Computed values

tetragonal Rh₂Ir (space group I4₁/amd) | r2SCAN | incompressibility 314 GPa
gamma-TeO2 (space group P212121), (011) surface | r2SCAN | surface energy γ 0.35 J m⁻²
ScIn3S6 (space group P-31c), (20-21) surface | r2SCAN | surface energy γ 0.34 J m⁻²
hexagonal ScNiIn(30-32) (space group P-62m), NSP calculation | LDA | surface energy γ 1.53 J m⁻²
hexagonal LiCa₂Mg₃ (space group P6₃/mmc), spin-orbit: if heavy | r2SCAN | phonon-limited resistivity at 300 K along the most conductive direction (r2SCAN, with any spin-orbit correction) 11.21 uOhm cm | resistivity anisotropy ρ_max/ρ_min (r2SCAN, with any spin-orbit correction) 1.14 | electrical resistivity due to phonon scattering at 77 K in the Ziman approximation, using r2SCAN with any correction for spin-orbit interaction 1.67 uOhm cm | d ln ρe-ph/dT at T = 300 K (r2SCAN, SOC-corrected where applicable) 0.368 % per K | Drude momentum relaxation time of electrons at 300 K in r2SCAN, with any spin-orbit coupling correction included 17.3 fs | ωp (r2SCAN + SOC correction, if any) 4.92 eV
ilmenite-type LiNbO₃ | HSE06, on the structure from r2SCAN, of the electrons alone, at long wavelengths | HSE06 birefringence 0.353 | n (HSE06) 1.988 [expt.: LiNbO3 (R3c): size of the birefringence 0.09 (single crystal, at 589 nm), refractive index 2.2 (at 1550 nm)]
trigonal ScAlTeO₆ (space group P312), temperature: 300 | PBEsol | largest principal value of the PBEsol BTE lattice thermal conductivity tensor at 300 K 13.41 W/(m·K) | κl,avg (300 K, isotopically pure, BTE, PBEsol) 12.42 W/(m·K) | four-phonon scattering fraction for heat-carrying phonons at 300 K (BTE, PBEsol) 2.5 % | phonon mean free path at 50% cumulative lattice thermal conductivity at 300 K (BTE, PBEsol) 44.5 nm | phonon thermal conductivity in the a direction at 300 K from the BTE with PBEsol force constants 13.41 W/(m·K) | b-axis lattice thermal conductivity κ_lat at 300 K (PBEsol, phonon BTE) 13.41 W/(m·K)
hexagonal SiO₂ (space group P6₁22) | r2SCAN | G 33.7 GPa | E-modulus 92.3 GPa [expt.: SiO2 (amorphous): shear modulus 30 GPa; SiO2 (amorphous, fused quartz): Young's modulus 73 GPa]
cubic Gd₂Ge₂O₇, temperature: 300, mass of: Gd, mass: 45.0 | Boltzmann equation in r2SCAN, with Gd's mass set to 45 | average phonon linewidth-to-frequency ratio at 300 K from the r2SCAN Boltzmann transport equation with the mass of one element modified 2.41 % | off-diagonal share of the phonon thermal conductivity at 300 K from r2SCAN Boltzmann transport with one atomic species assigned a different mass 9.60 % | r2SCAN BTE 4ph share of heat-carrying phonon scattering at T = 300 K with mass substitution on one element 4.2 % | phonon MFP at 50% κL accumulation at 300 K from the r2SCAN BTE with the atomic mass of one element modified 42.1 nm
trigonal Rh₂AlGe₂ (space group P3m1) | r2SCAN+rVV10 | magnetic moment 0.00 μB per atom
Ga2IrNb3O12 (space group P21/c) | r2SCAN | magnetic moment 0.00 μB per atom
orthorhombic FeSbO₃(101) (space group Cmc2₁) | r2SCAN+U (remark: may be polar) | surface energy γ 0.76 J m⁻²
alpha-VO(SO₄) | r2SCAN+U | mass density 3.50 g/cm3 | signed distance to the hull of all other phases (positive above) 19 meV per atom [expt.: density 3.36 g/cm³ (α, powder, X-ray density)]
Mg4Zr7N11 (space group C2/m) | r2SCAN+rVV10 | formation enthalpy -1.77 eV per atom
MgInAlS4 (space group I-4) | r2SCAN | incompressibility 38 GPa
monoclinic Se₆S₂ (space group P2₁/c) | r2SCAN | V/N 31.9 Å3/atom
tetragonal LiGe (space group I4₁/amd) | r2SCAN | intermediate-to-maximum principal plasma frequency ratio 0.62 | flat-surface solar absorptance 37 % | visible light transmission (VLT) at 10 nm film thickness 23 % | plasmonic FOM (−Re ε/Im ε) at 633 nm 0.00 | reflectivity R(λ = 633 nm) 57 % | reflectivity difference ΔR between polarisations at λ = 633 nm 32 points
cubic Ca₃N₂ (space group Ia-3), temperature: 300 | Boltzmann equation in PET-MAD, on a structure that the potential relaxed and DFT didn't | ratio of coherences' conductivity κC to total lattice thermal conductivity at 300 K (Boltzmann equation, machine-learned force field) 15.03 % | relative contribution of four-phonon processes to the scattering of heat-carrying modes at 300 K, from the Boltzmann transport equation with a machine-learned potential 2.0 % | mean free path above which phonons carry half of the heat at 300 K (Boltzmann transport, machine-learned potential) 43.9 nm | MLIP lattice thermal conductivity in the a direction at 300 K from the phonon BTE 5.48 W/(m·K) | bb component of the lattice thermal conductivity tensor at 300 K (BTE with MLIP force constants) 5.48 W/(m·K) | κL,c(300 K) from MLIP + phonon BTE 5.48 W/(m·K)
hexagonal TlMoS₂ (space group P6₃/mmc) | rev-vdW-DF2 | formation enthalpy -0.66 eV per atom
orthorhombic GaAlO₃ (space group Pna2₁) | r2SCAN | G 91 GPa | E-modulus 240 GPa
FeCoGe4 (space group Cmmm) | r2SCAN+DMFT at 600 K with a fixed double counting, paramagnetic, with an assumed rate for phonons (remark: with mostly assumed scattering) | DMFT resistivity at 600 K 199 uOhm cm | Seebeck coefficient S of the paramagnetic phase at T = 600 K from DMFT -65 uV/K
tetragonal HgAl₂SnAs₄(100) (space group I-42m) | r2SCAN | surface energy γ 0.66 J m⁻²
monoclinic Sc₁₀TaNb₉O₄₀ (space group C2) | a fit to the RPA's screening (on r2SCAN's bands) | reciprocal screening length 1.39 Å⁻¹
monoclinic Cu₂HgO₂ (space group C2/m) | r2SCAN+U | formation enthalpy -0.50 eV per atom
cubic BaAu₆O₄ (space group Fm-3m) | r2SCAN | calculated Eg^dir 1.71 eV
orthorhombic Ta₂W₂B (space group Cmcm) | r2SCAN | mass density 17.06 g/cm3 | energy of cohesion 8.02 eV per atom | Fermi-level density of states 0.326 per eV per atom
HfW2O8 (space group C2/c) | r2SCAN+U | G 43 GPa | E-modulus 107 GPa
monoclinic Ge(TeO₃)₂ (space group P2₁/c) | r2SCAN+rVV10 | magnetic moment 0.00 μB per atom
tetragonal ScTc₂ (space group I4/mmm) | r2SCAN | incompressibility 185 GPa
Ti3Se4 (space group P63/m) | PBEsol | magnetic moment 0.00 μB per atom
orthorhombic MgFe₂PdO₆ (space group Pna2₁) | r2SCAN+U | formation enthalpy -1.61 eV per atom
rhombohedral NaGeS₂ (space group R-3m) | r2SCAN+rVV10 | G 32 GPa | E-modulus 81 GPa